Within r²SCAN, interfacial S occupying the Si site in the C54-TiSi₂(311)/Si(111) contact (0.43×10¹⁴ atoms/cm²) (remark: the contact is strongly strained; an idealized interface; this method failed its lab check) is found to have a segregation energy (from the interior of Si) of -2.47 eV and a segregation energy (from the interior of C54-TiSi2) of -0.65 eV.